At the r²SCAN with spin-orbit coupling level, trigonal CaICl (P$\bar{3}$m1, trigonal) shows a spin splitting at the top of the valence band with the r2SCAN meta-GGA of 0.000 meV, a r2SCAN Rashba coefficient α$_{R}$ at the valence band maximum of 0.00 eV Å, a spin splitting at the bottom of the conduction band with the r2SCAN meta-GGA of 0.000 meV, an α$_{R}$ (CBM, r2SCAN) of 0.00 eV Å and a valley splitting Δ$_{v}$ of the valence band edge at the r²SCAN level of 0.000 meV.

According to r²SCAN with spin-orbit coupling, hexagonal K$_{2}$LuTe$_{2}$Cl (P6$_{3}$/mmc, hexagonal) has a spin splitting at the top of the valence band with the r2SCAN meta-GGA of 0.000 meV, a r2SCAN Rashba coefficient α$_{R}$ at the valence band maximum of 0.00 eV Å, a spin splitting at the bottom of the conduction band with the r2SCAN meta-GGA of 0.000 meV, an α$_{R}$ (CBM, r2SCAN) of 0.00 eV Å and a valley splitting Δ$_{v}$ of the valence band edge at the r²SCAN level of 0.000 meV.

At the r²SCAN with spin-orbit coupling level, trigonal lithium thallium oxide (LiTlO) (P3m1, trigonal) shows a spin splitting at the top of the valence band with the r2SCAN meta-GGA of 10 meV, a spin splitting at the bottom of the conduction band with the r2SCAN meta-GGA of 48 meV, an α$_{R}$ (CBM, r2SCAN) of 0.75 eV Å, a uniaxial spin fraction at the CB edge (r2SCAN) of 99 % and an overall uniaxial spin fraction at the conduction band minimum in r²SCAN of 50 %.

According to r²SCAN with spin-orbit coupling, tetragonal thallium copper sulfide (TlCuS) (P4/nmm, tetragonal) has a spin splitting at the top of the valence band with the r2SCAN meta-GGA of 0.000 meV, a r2SCAN Rashba coefficient α$_{R}$ at the valence band maximum of 0.00 eV Å, a spin splitting at the bottom of the conduction band with the r2SCAN meta-GGA of 0.000 meV, an α$_{R}$ (CBM, r2SCAN) of 0.00 eV Å and a valley splitting Δ$_{v}$ of the valence band edge at the r²SCAN level of 0.000 meV.

At the r²SCAN with spin-orbit coupling level, cubic ordered CsSn$_{0.5}$Ge$_{0.5}$Cl$_{3}$ (Fm$\bar{3}$m, cubic) shows a spin splitting at the top of the valence band with the r2SCAN meta-GGA of 0.000 meV, a r2SCAN Rashba coefficient α$_{R}$ at the valence band maximum of 0.00 eV Å, a conduction-band split-off energy (r2SCAN) of 0.369 eV, a spin splitting at the bottom of the conduction band with the r2SCAN meta-GGA of 0.000 meV and an α$_{R}$ (CBM, r2SCAN) of 0.00 eV Å.

According to r²SCAN with spin-orbit coupling, rhombohedral Hg$_{3}$Te$_{2}$At$_{2}$ (R$\bar{3}$m, rhombohedral) has a spin splitting at the top of the valence band with the r2SCAN meta-GGA of 0.000 meV, a r2SCAN Rashba coefficient α$_{R}$ at the valence band maximum of 0.00 eV Å, a spin splitting at the bottom of the conduction band with the r2SCAN meta-GGA of 0.000 meV, an α$_{R}$ (CBM, r2SCAN) of 0.00 eV Å and a valley splitting Δ$_{v}$ of the valence band edge at the r²SCAN level of 0.000 meV.

According to r²SCAN with spin-orbit coupling, orthorhombic calcium silver phosphide (CaAgP) (Pnma, orthorhombic) has a spin splitting at the top of the valence band with the r2SCAN meta-GGA of 0.000 meV, a r2SCAN Rashba coefficient α$_{R}$ at the valence band maximum of 0.00 eV Å, a spin splitting at the bottom of the conduction band with the r2SCAN meta-GGA of 0.000 meV, an α$_{R}$ (CBM, r2SCAN) of 0.00 eV Å and a valley splitting Δ$_{v}$ of the valence band edge at the r²SCAN level of 0.000 meV.

According to r²SCAN with spin-orbit coupling, CsRbTe (Pnma) has a spin splitting at the top of the valence band with the r2SCAN meta-GGA of 0.000 meV, a r2SCAN Rashba coefficient α$_{R}$ at the valence band maximum of 0.00 eV Å, a spin splitting at the bottom of the conduction band with the r2SCAN meta-GGA of 0.000 meV, an α$_{R}$ (CBM, r2SCAN) of 0.00 eV Å and a valley splitting Δ$_{v}$ of the valence band edge at the r²SCAN level of 0.000 meV.

According to r²SCAN with spin-orbit coupling, monoclinic rubidium gold bromide (RbAuBr$_{4}$) (P2$_{1}$/c, monoclinic) has a spin splitting at the top of the valence band with the r2SCAN meta-GGA of 0.000 meV, a r2SCAN Rashba coefficient α$_{R}$ at the valence band maximum of 0.00 eV Å, a spin splitting at the bottom of the conduction band with the r2SCAN meta-GGA of 0.000 meV, an α$_{R}$ (CBM, r2SCAN) of 0.00 eV Å and a valley splitting Δ$_{v}$ of the valence band edge at the r²SCAN level of 0.000 meV.

At the r²SCAN with spin-orbit coupling level, cubic CsPbBr$_{3}$ shows a spin splitting at the top of the valence band with the r2SCAN meta-GGA of 0.000 meV, a r2SCAN Rashba coefficient α$_{R}$ at the valence band maximum of 0.00 eV Å, a conduction-band split-off energy (r2SCAN) of 1.684 eV, a spin splitting at the bottom of the conduction band with the r2SCAN meta-GGA of 0.000 meV and an α$_{R}$ (CBM, r2SCAN) of 0.00 eV Å.

At the r²SCAN with spin-orbit coupling level, monoclinic potassium lutetium iodide (K$_{3}$LuI$_{6}$) (C2, monoclinic) shows a spin splitting at the top of the valence band with the r2SCAN meta-GGA of 0.000 meV, a r2SCAN Rashba coefficient α$_{R}$ at the valence band maximum of 0.02 eV Å, a spin splitting at the bottom of the conduction band with the r2SCAN meta-GGA of 0.000 meV, an α$_{R}$ (CBM, r2SCAN) of 0.01 eV Å and a valley splitting Δ$_{v}$ of the valence band edge at the r²SCAN level of 0.000 meV.

At the r²SCAN with spin-orbit coupling level, PbSnS3 (Pnma) shows a spin splitting at the top of the valence band with the r2SCAN meta-GGA of 0.000 meV, a r2SCAN Rashba coefficient α$_{R}$ at the valence band maximum of 0.00 eV Å, a spin splitting at the bottom of the conduction band with the r2SCAN meta-GGA of 0.000 meV, an α$_{R}$ (CBM, r2SCAN) of 0.00 eV Å and a valley splitting Δ$_{v}$ of the valence band edge at the r²SCAN level of 0.000 meV.